Computed values

tetragonal HfO2 (hafnium(IV) oxide) (space group P4_2/nmc, tetragonal); GW (G0W0@PBE); calculated band gap E_g: 6.31 eV; vs measured: HfO2 (monoclinic, P21/c): band gap = 5.7 eV